{"compound": "Al5Sb3As2", "space_group": "#119", "method": "LAK", "hole mass (harmonic mean over directions) [m_e]": 0.226}
{"compound": "Bi3As5", "space_group": "#160", "method": "MACE-MPA-0 (machine-learned potential)", "remark": "doubtful: it relaxed to a cell whose proportions differ from the given one's by over 8%", "lowest optical phonon at the zone centre (negative if imaginary) [cm⁻¹]": 40.12}
{"compound": "Ti2SrBaO6", "space_group": "#123", "system": "-2.4% uniaxial strain along [110]", "lab value": "Ba0.5Sr0.5TiO3 (alloy, Pm-3m): optical gap = 3.05 eV (film, spin-coated at 5500 rpm on Si(100), annealed 850 C, reflectance Tauc plot)", "method": "AM05", "calculated band gap [eV]": 1.7}
{"compound": "W3TiO8", "space_group": "#10", "method": "DFT-PBEsol", "volume [Å³/atom]": 11}